Relaxed structures from a DFT study of randomly placed Rh atoms on Ti sites in TiSi2 (Fddd); 11.9 per 100 lattice sites, or 36% of the Ti sites

They can include metastable forms, forms that only their symmetry keeps from distorting, and reference structures, such as a clean host or a free molecule. Many lattices were held, and may come from another functional. Learned potentials proposed many of the starting structures, and made any amorphous part.

A periodic cell (25 Rh, 140 Si and 45 Ti atoms), relaxed in PBEsol with the lattice free:
210
Lattice="-4.5794 -12.1152 4.284 4.6329 4.084 13.0433 -11.5076 8.1181 4.3372" pbc="T T T"
Si -1.142 -3.264 2.243
Ti -3.435 -2.033 2.234
Si -1.09 -0.71 2.159
Si -3.412 0.702 2.21
Si -4.544 -10.853 4.239
Rh -4.662 -8.082 4.15
Si -2.284 -6.723 4.326
Si -4.526 -5.382 4.3
Rh -6.913 -4.134 4.265
Rh -0.142 0.025 4.323
Si -2.307 1.413 4.303
Si -4.688 2.716 4.343
Ti -6.899 4.029 4.281
Ti -2.33 -3.997 4.351
Si -4.633 -2.734 4.389
Si -2.333 -1.311 4.372
Si -6.874 -1.206 4.359
Ti -4.616 0.07 4.375
Si -6.905 1.37 4.383
Si -9.06 2.638 4.373
Si -9.182 5.292 4.356
Rh -5.556 5.95 6.204
Si -8.067 -8.778 6.265
Si -10.319 -7.361 6.347
Ti -8.013 -6.061 6.326
Ti -5.691 -10.056 6.39
Si -5.717 -7.383 6.356
Si -10.327 -4.769 6.438
Si -8.026 -3.366 6.449
Si -3.336 4.704 6.366
Si -3.496 -8.715 6.475
Rh -3.352 -6.042 6.529
Si -5.748 -4.812 6.458
Si -1.112 -4.661 6.478
Si -3.424 -3.268 6.527
Ti -10.34 -2.005 6.46
Ti -1.108 -1.963 6.509
Rh -5.738 -1.94 6.534
Si -12.662 -0.719 6.481
Si -8.033 -0.665 6.526
Si -3.38 -0.591 6.506
Si -10.349 0.783 6.498
Si -1.085 0.794 6.496
Ti -12.652 2.056 6.472
Ti -3.348 2.145 6.547
Si -10.347 3.439 6.498
Si -5.59 3.474 6.526
Si -7.956 4.957 6.454
Ti -10.229 6.194 6.508
Si -5.689 0.851 6.576
Si -1.126 3.476 6.584
Rh -7.939 2.137 6.704
Rh 1.283 2.058 6.658
Rh -7.059 -8.087 8.305
Si -9.179 -6.819 8.418
Rh -13.775 -4.084 8.404
Si -4.615 -9.256 8.639
Si -11.477 -5.317 8.561
Si -6.869 -5.334 8.591
Ti -9.21 -3.981 8.632
Ti -4.623 -4.047 8.634
Si -11.528 -2.699 8.617
Si -2.298 -2.686 8.636
Si -13.809 -1.19 8.591
Si -9.202 -1.219 8.621
Si 0.073 -1.235 8.646
Ti -11.516 0.131 8.617
Ti -9.119 4.197 8.64
Si -6.84 5.506 8.622
Ti -2.348 -8.062 8.717
Si -4.615 -6.698 8.733
Si -2.325 -5.327 8.689
Si -6.877 -2.726 8.666
Si -4.608 -1.239 8.674
Ti -6.889 0.091 8.692
Ti -2.237 0.058 8.656
Si -4.567 1.304 8.694
Si 0.064 1.273 8.746
Si -9.187 1.367 8.694
Si -11.479 2.828 8.655
Si -11.473 5.41 8.668
Si -2.256 5.418 8.745
Si -9.114 6.944 8.714
Si -2.224 2.749 8.766
Si 2.354 2.694 8.785
Si -6.853 2.886 8.751
Rh 0.036 4.035 8.907
Rh -4.507 4.115 8.87
Rh -12.582 -1.703 10.674
Ti -1.133 -6.059 10.833
Si -8.076 -4.722 10.78
Si -3.426 -4.695 10.806
Si -12.654 -4.489 10.797
Si -14.915 -3.291 10.803
Si -1.134 -3.304 10.78
Si -10.471 -3.217 10.834
Si -5.754 -3.227 10.819
Ti -8.109 -2.033 10.79
Ti -3.404 -1.966 10.804
Rh 1.212 -1.952 10.841
Si -5.749 -0.67 10.829
Si -10.306 -0.624 10.761
Si -1.132 -0.636 10.841
Si -12.631 0.807 10.838
Ti -10.352 2.105 10.848
Si -10.339 4.831 10.803
Rh -8.034 6.056 10.847
Si -10.36 7.476 10.824
Si -3.461 -7.37 10.937
Rh -5.801 -5.995 10.928
Si -8.063 0.795 10.86
Si -3.423 0.771 10.85
Si 1.167 0.767 10.895
Ti -5.752 2.048 10.889
Ti -1.124 2.064 10.915
Si -8.048 3.333 10.864
Si -3.417 3.338 10.931
Si -5.706 4.798 10.92
Si -1.133 4.835 10.937
Ti -3.451 6.13 10.858
Si -5.728 7.372 10.86
Si -8.005 8.859 10.943
Si 1.171 3.298 10.962
Si -9.231 -5.379 12.898
Ti -2.254 -4.014 12.941
Si -4.585 -2.727 12.939
Si 0.011 -2.725 12.932
Si -6.881 -1.315 12.931
Rh -9.29 -0.029 12.936
Si -2.256 -6.754 13.031
Si 0.023 -5.378 12.975
Si -4.569 -5.232 13.004
Ti -6.93 -4.024 12.971
Si -9.203 -2.681 13.002
Si -13.849 -2.545 12.952
Si -11.594 -1.295 13.017
Si -2.308 -1.299 12.973
Ti -4.595 0.028 13.001
Si -11.529 1.379 12.991
Si -6.875 1.393 13.029
Si -2.339 1.369 13.038
Si -9.188 2.921 13
Ti -11.485 4.104 12.968
Si -9.175 5.44 13.015
Si -4.59 5.35 13.045
Si -2.29 6.741 13.026
Si -6.889 6.765 13.037
Ti -4.582 8.088 13.019
Rh -11.452 -3.903 13.136
Rh 0.057 -0.009 13.05
Si 2.285 1.415 13.087
Si -4.59 2.793 13.064
Si 0.014 2.843 13.106
Ti -6.897 4.086 13.072
Ti -2.28 4.067 13.093
Ti 2.332 4.086 13.084
Si 0.025 5.313 13.065
Ti -9.162 8.091 13.076
Si -6.881 9.363 13.073
Si -5.716 -4.75 15.111
Si -1.092 -4.731 15.084
Si -8.038 -3.254 15.122
Si -3.407 -3.267 15.073
Si 1.205 -3.291 15.119
Ti -1.084 -2.02 15.108
Ti -5.728 -1.933 15.089
Si -3.381 -0.69 15.116
Si -8.036 -0.616 15.12
Si -10.334 3.308 15.142
Si -1.096 -7.354 15.174
Ti -3.405 -6.013 15.167
Ti -10.327 -1.959 15.185
Si -12.596 -0.65 15.181
Si 1.177 -0.71 15.219
Si -5.75 0.741 15.157
Si -1.11 0.719 15.199
Si -10.294 0.772 15.165
Ti -3.404 2.028 15.231
Ti -8.021 2.084 15.192
Si -5.724 3.285 15.211
Si -3.397 4.695 15.217
Si -8.036 4.793 15.211
Rh -5.702 6.115 15.169
Rh -1.115 6.111 15.184
Si -3.422 7.419 15.177
Si -7.95 7.475 15.238
Si -5.735 8.824 15.236
Si -1.102 3.235 15.255
Ti -8.03 10.135 15.268
Rh -4.52 -3.957 17.177
Si -6.897 -2.712 17.238
Si -2.223 -2.67 17.248
Si -2.229 -5.405 17.265
Si -9.197 -1.314 17.336
Si -4.587 -1.313 17.267
Ti -11.474 0.016 17.335
Si -9.198 1.288 17.312
Si -6.856 2.851 17.344
Rh -9.13 4.105 17.326
Rh -6.81 -0.002 17.359
Si -4.539 1.416 17.361
Ti -4.542 4.113 17.368
Si -6.736 5.5 17.394
Si -9.195 6.776 17.359
Si -6.889 10.88 17.409
Rh -7.08 8.223 17.478
Si -10.309 -0.736 19.45
Si -7.982 0.79 19.437
Ti -7.987 -2.073 19.453
Ti -10.281 2.058 19.46

A periodic cell (25 Rh, 140 Si and 45 Ti atoms), relaxed in PBEsol with the lattice free:
210
Lattice="-11.548 -4.0822 0.0546 2.25 -12.187 8.6718 -2.3368 8.0715 12.9557" pbc="T T T"
Si -1.167 -3.33 2.147
Ti -10.364 -6.164 2.173
Si -8.065 -4.789 2.235
Si -10.381 -3.369 2.203
Si -5.726 -3.368 2.215
Ti -8.04 -2.117 2.22
Ti -3.463 -2.045 2.179
Si -5.78 -0.799 2.227
Si -1.137 -0.766 2.165
Ti -9.231 -8.188 4.286
Si -6.906 -6.875 4.296
Si -9.216 -5.385 4.323
Si -0.072 -5.354 4.27
Si 0.041 -2.701 4.306
Si -2.286 -1.242 4.327
Si -2.285 1.302 4.308
Si -2.339 -6.621 4.355
Ti -11.506 -4.109 4.383
Ti -6.84 -4.142 4.431
Rh -2.248 -3.927 4.375
Si -9.205 -2.82 4.362
Si -4.621 -2.762 4.364
Si -11.544 -1.343 4.361
Si -6.923 -1.343 4.387
Ti -4.627 -0.014 4.354
Si -4.552 -5.398 4.521
Rh -8.105 -6.288 6.312
Si -1.125 0.735 6.43
Si -8.195 -11.523 6.549
Ti -10.514 -10.145 6.522
Ti -1.29 -10.142 6.543
Si -8.204 -8.887 6.516
Si -3.561 -8.917 6.505
Si 1.033 -8.794 6.546
Si -10.441 -7.455 6.473
Si -5.816 -7.499 6.492
Si -10.341 -4.808 6.524
Si -1.243 -4.749 6.499
Si -8.082 -3.364 6.513
Si -3.41 -3.245 6.543
Ti -10.364 -2.074 6.534
Ti -1.112 -2.011 6.521
Si -8.062 -0.826 6.524
Si -3.416 -0.76 6.485
Si -5.711 0.624 6.504
Si -10.443 0.67 6.503
Ti -3.427 2.051 6.482
Si -1.134 3.266 6.462
Rh -5.903 -10.196 6.636
Si -1.267 -7.382 6.561
Ti -5.728 -2.069 6.558
Rh -3.627 -6.275 6.726
Si -5.675 -4.749 6.727
Si -4.619 1.283 8.546
Si -7.033 -5.549 8.587
Ti -0.05 -4.018 8.648
Rh -2.133 -0.069 8.577
Rh -11.412 -0.037 8.632
Si -6.942 2.675 8.595
Si -2.301 2.859 8.631
Ti -4.623 4.042 8.586
Si -9.289 -15.026 8.733
Si -2.33 -13.495 8.709
Ti -9.28 -12.191 8.719
Ti -0.062 -12.166 8.675
Si -7.008 -10.941 8.714
Si -2.358 -10.85 8.739
Si -9.309 -9.425 8.686
Si -4.723 -9.434 8.702
Si -0.062 -9.434 8.684
Ti -2.449 -8.163 8.701
Ti -7.027 -8.123 8.674
Si -4.76 -6.98 8.737
Si -9.258 -6.81 8.674
Si -0.076 -6.786 8.676
Si -11.435 -5.462 8.698
Si -2.418 -5.343 8.65
Rh -9.224 -4.143 8.703
Rh -4.498 -3.745 8.746
Si -11.514 -2.765 8.657
Si -6.902 -2.763 8.674
Si -2.276 -2.656 8.718
Si -9.176 -1.272 8.65
Si -4.58 -1.279 8.732
Ti -6.884 -0.073 8.674
Si -9.101 1.298 8.718
Si -7.033 -13.561 8.766
Rh -4.712 -12.316 8.813
Rh -5.67 1.89 10.592
Ti -1.17 1.952 10.739
Si -3.483 3.244 10.719
Si -5.822 4.781 10.734
Ti -8.151 -10.206 10.848
Ti 1.106 -10.169 10.806
Si -5.858 -9.003 10.826
Si -1.225 -8.842 10.835
Si 1.077 -7.391 10.809
Rh -5.865 -6.163 10.824
Ti -1.256 -6.074 10.817
Si -3.591 -4.854 10.809
Si -5.909 -3.523 10.843
Si -10.41 -3.36 10.834
Si -1.248 -3.436 10.843
Ti -8.102 -2.119 10.826
Si -10.43 -0.817 10.802
Si -1.25 -0.735 10.815
Si -12.614 0.565 10.804
Si -3.451 0.641 10.788
Ti -10.362 1.96 10.836
Si -8.064 3.232 10.842
Rh -3.647 6.101 10.838
Si -8.131 -12.952 10.891
Si -5.837 -11.511 10.891
Si -1.221 -11.514 10.861
Ti -3.569 -10.188 10.867
Si -10.458 -8.923 10.877
Si -8.207 -7.475 10.884
Si -3.521 -7.483 10.877
Rh -10.654 -6.227 10.93
Si -8.113 -4.817 10.893
Si -5.812 -0.808 10.87
Si -8.088 0.648 10.877
Rh -3.5 -2.016 11.033
Rh -6.942 4.138 12.827
Rh -9.392 -0.164 12.89
Si -2.373 1.213 12.915
Si -4.664 2.697 12.909
Ti -2.37 3.988 12.883
Si -2.346 6.774 12.947
Si -9.313 -10.957 13.026
Si -4.706 -10.947 13.044
Si -6.944 -9.48 12.969
Si -2.374 -9.489 12.99
Ti -4.718 -8.14 13.017
Ti -0.054 -8.144 12.99
Si -6.96 -6.884 13.033
Si -2.39 -6.803 12.979
Si -9.353 -5.458 13.009
Si -4.745 -5.374 12.981
Si -0.089 -5.41 12.986
Ti -11.62 -4.145 12.999
Ti -2.411 -4.115 12.977
Si -9.321 -2.838 13.002
Si -4.697 -2.779 13.028
Si -0.136 -2.788 13.012
Si -11.648 -1.467 12.997
Si -6.98 -1.26 12.964
Ti -4.717 0.035 13.014
Si -11.609 1.225 12.957
Si -6.858 1.488 13.034
Si -9.211 2.628 13.039
Ti -11.54 3.912 12.995
Si -9.26 5.293 12.991
Si -4.604 5.308 12.983
Ti -7.003 -12.222 13.071
Rh -9.182 -8.205 13.058
Rh -7.027 -4 13.138
Si -2.376 -1.295 13.069
Rh -3.361 2.015 14.981
Rh -6.033 -10.167 15.147
Si -3.505 -8.844 15.111
Si -1.23 -7.434 15.106
Ti -3.571 -6.122 15.13
Si -1.285 -4.756 15.142
Si -12.734 -0.781 15.112
Si -8.184 -0.776 15.11
Si -10.396 0.615 15.1
Si -1.206 0.601 15.146
Si -5.808 3.394 15.131
Rh -10.483 -10.143 15.164
Si -8.2 -8.826 15.221
Si -10.473 -7.41 15.197
Si -5.867 -7.34 15.188
Ti -8.152 -6.131 15.179
Si -10.458 -4.876 15.205
Si -5.842 -4.776 15.217
Si -3.599 -3.355 15.156
Si -8.151 -3.334 15.217
Ti -10.433 -2.128 15.18
Ti -1.242 -2.1 15.184
Ti -5.886 -1.993 15.158
Si -3.558 -0.812 15.182
Rh -8.145 2.034 15.248
Si -5.874 0.764 15.251
Si -4.71 -6.96 17.304
Si -0.091 -6.737 17.31
Si -2.329 -5.452 17.259
Ti -0.087 -4.118 17.327
Si -11.63 -2.831 17.347
Si -4.708 -1.315 17.311
Rh -7.052 -0.182 17.288
Si -9.331 -9.463 17.369
Ti -7.016 -8.198 17.378
Si -9.353 -6.885 17.351
Si -11.598 -5.437 17.378
Si -7.067 -5.446 17.359
Ti -9.3 -4.095 17.371
Rh -4.626 -4.065 17.358
Si -7.062 -2.794 17.353
Si -2.371 -2.767 17.356
Si -9.302 -1.401 17.351
Ti -2.426 -0.025 17.351
Si -10.449 -9.003 19.497
Si -8.133 -7.493 19.532
Ti -5.862 -6.129 19.476
Si -8.094 -4.806 19.508
Si -3.641 -4.812 19.524
Si -5.861 -3.481 19.54
Si -1.276 -3.411 19.474
Rh -10.452 -6.162 19.575

A periodic cell (25 Rh, 140 Si and 45 Ti atoms), relaxed in PBEsol with the lattice free:
210
Lattice="-11.5238 -0.0131 -4.2965 -2.3592 -12.1413 8.7046 -2.3401 8.059 13.0115" pbc="T T T"
Si -8.035 -0.701 -2.141
Si -10.34 0.697 -2.104
Rh -10.362 -2.021 -1.921
Si -11.536 -5.362 0.033
Si -6.991 -2.737 0.04
Si -4.577 -1.296 0.015
Ti -2.251 0.021 0.022
Si -9.313 1.298 0.024
Ti -9.219 -4.102 0.07
Si -11.553 -2.838 0.105
Si -9.33 -1.346 0.148
Rh -7.211 -0.101 0.14
Ti -11.559 0.002 0.097
Rh -10.346 -6.228 2.078
Si -12.681 -7.392 2.222
Si -12.689 -4.777 2.244
Si -8.078 -4.827 2.205
Si -1.198 -3.388 2.235
Si -10.423 -3.315 2.231
Si -5.761 -3.347 2.214
Ti -8.12 -2.128 2.242
Ti -12.698 -2.046 2.246
Ti -3.497 -1.977 2.214
Si -5.804 -0.793 2.173
Si -1.178 -0.686 2.236
Si -12.712 0.632 2.229
Si -3.492 0.741 2.174
Rh -10.333 2.025 2.188
Rh -5.858 1.974 2.243
Si -10.422 -0.844 2.265
Si -8.107 0.607 2.259
Si -9.268 -5.439 4.347
Ti -6.98 -4.09 4.343
Si -6.94 -1.309 4.34
Ti -4.631 -0.033 4.326
Si -2.342 1.297 4.335
Ti -6.94 4.005 4.343
Si -6.91 -6.891 4.394
Si -11.513 -6.805 4.392
Si -4.631 -5.406 4.383
Rh -11.589 -4.097 4.415
Ti -2.303 -4.089 4.369
Si -9.262 -2.777 4.4
Si -4.642 -2.775 4.355
Si -2.319 -1.327 4.38
Si -11.563 -1.206 4.4
Ti -9.254 0.013 4.389
Si -11.55 1.332 4.4
Si -6.943 1.293 4.358
Si -4.634 2.709 4.351
Si -9.29 2.769 4.381
Ti -11.602 4.093 4.373
Si -11.511 -9.347 4.471
Ti -9.216 -8.162 4.456
Rh -5.478 -10.248 6.34
Rh -8.067 -6.123 6.395
Si -5.808 0.709 6.436
Si -3.417 -8.851 6.542
Si -5.796 -4.778 6.497
Si -3.477 -3.361 6.527
Si -8.109 -3.274 6.498
Ti -5.816 -2.058 6.512
Si -3.499 -0.77 6.51
Si -12.698 -0.711 6.521
Si -8.091 -0.744 6.502
Ti -8.096 2.041 6.514
Rh -3.477 2.023 6.505
Si -5.836 3.303 6.539
Si -1.203 3.389 6.506
Si -8.194 4.698 6.481
Si -8.113 -11.494 6.638
Ti -10.351 -10.132 6.638
Si -12.7 -8.852 6.586
Si -5.76 -7.456 6.571
Si -10.407 -7.361 6.561
Ti -12.677 -6.069 6.593
Ti -3.474 -6.129 6.555
Si -10.467 -4.7 6.567
Si -12.678 -3.295 6.562
Ti -10.389 -1.992 6.572
Si -10.408 0.762 6.561
Ti -12.716 2.066 6.606
Si -10.413 3.345 6.552
Si -12.747 4.79 6.558
Si -8.07 -8.868 6.658
Rh -6.847 0.042 8.516
Si -6.852 -10.7 8.618
Si -6.972 -5.367 8.627
Rh -9.155 -4.141 8.558
Si -13.795 -1.353 8.622
Si -4.646 -1.259 8.633
Si -9.265 1.296 8.649
Si -2.399 5.355 8.628
Si -2.315 -10.881 8.732
Si -13.896 -9.402 8.74
Si -4.625 -9.448 8.663
Ti -2.316 -8.084 8.714
Si -13.874 -6.809 8.723
Si -4.623 -6.787 8.723
Si -9.298 -6.71 8.713
Si -2.353 -5.376 8.712
Ti -13.88 -4.06 8.698
Ti -4.7 -4.057 8.682
Si -6.942 -2.711 8.693
Si -2.369 -2.704 8.679
Si -9.203 -1.295 8.732
Ti -11.488 -0.056 8.738
Ti -2.346 0.041 8.675
Si -13.82 1.295 8.741
Si -4.572 1.374 8.706
Si -6.921 2.769 8.662
Si -2.366 2.787 8.733
Rh -9.235 4.139 8.713
Ti -4.652 4.072 8.683
Si -11.652 5.413 8.723
Si -9.177 6.728 8.679
Si -9.256 -9.429 8.823
Ti -11.517 -8.099 8.754
Rh -6.944 -8.088 8.75
Si -11.578 -5.345 8.771
Si -11.577 -2.742 8.787
Si -11.565 2.751 8.763
Ti -13.856 4.048 8.773
Si -6.844 5.399 8.754
Si -13.827 6.718 8.826
Si -8.073 0.69 10.747
Ti -5.886 -6.078 10.826
Si -8.159 -4.847 10.797
Si -3.509 -4.739 10.84
Si -10.441 -3.42 10.83
Si -5.83 -3.35 10.831
Rh -8.237 -2.286 10.843
Rh -13.046 -2.056 10.83
Ti -3.53 -2.013 10.795
Si -5.806 -0.643 10.848
Si -3.507 0.738 10.843
Ti -3.511 -10.126 10.86
Si -10.441 -8.801 10.924
Si -5.795 -8.811 10.856
Si -12.807 -7.383 10.88
Si -8.107 -7.407 10.884
Si -3.51 -7.399 10.875
Si -12.808 -4.734 10.907
Si -10.215 -0.675 10.946
Si -12.731 0.647 10.852
Ti -10.344 1.964 10.886
Ti -5.874 1.976 10.891
Si -12.707 3.203 10.918
Si -8.112 3.326 10.9
Si -3.538 3.279 10.919
Si -10.387 4.728 10.925
Si -5.865 4.674 10.883
Ti -8.115 6.054 10.926
Si -5.802 7.327 10.905
Rh -10.529 -6.082 10.957
Rh -3.597 6.036 11.075
Si -7.136 -1.381 12.883
Ti -4.699 -8.104 13.035
Si -7.026 -6.844 13.012
Si -9.304 -5.411 13.044
Si -4.694 -5.352 12.97
Si -13.92 -5.328 13.018
Ti -7.035 -4.066 12.982
Si -4.714 -2.71 12.958
Si -11.625 -1.374 13.037
Ti -13.918 -0.142 13.024
Rh -4.476 -0.024 12.98
Si -11.634 1.211 12.98
Si -7.024 1.167 13.032
Si -4.638 2.742 13.03
Si -11.62 -6.808 13.077
Ti -11.608 -4.031 13.07
Si -9.324 -2.875 13.064
Si -13.953 -2.711 13.144
Si -9.299 2.643 13.1
Rh -6.877 4.049 13.089
Si -4.593 5.354 13.158
Rh -9.421 0.055 13.253
Ti -3.571 -6.074 15.147
Si -5.892 -4.868 15.072
Si -3.606 -3.34 15.067
Rh -5.945 -1.921 15.058
Si -5.856 -7.388 15.197
Rh -8.201 -6.136 15.202
Ti -12.821 -6.046 15.217
Si -10.486 -4.81 15.236
Si -15 -4.691 15.215
Si -8.158 -3.345 15.161
Ti -10.453 -2.103 15.248
Si -12.694 -0.787 15.246
Si -3.603 -0.688 15.16
Si -5.824 0.689 15.188
Ti -8.117 1.914 15.238
Ti -3.525 1.973 15.189
Si -5.829 3.247 15.232
Si -12.748 -3.384 15.303
Si -8.205 -0.773 15.289
Si -10.424 0.639 15.331
Rh -15.016 -2.017 15.454
Rh -4.728 -4.089 17.049
Si -6.878 -2.849 17.241
Si -4.651 -1.453 17.329
Ti -9.21 -4.107 17.372
Ti -6.937 -0.093 17.404
Si -4.657 1.204 17.376
Si -6.947 -5.467 17.459
Rh -13.824 -4.132 17.463
Si -11.5 -2.758 17.467
Si -9.252 -1.388 17.47
Si -5.648 -3.538 19.467
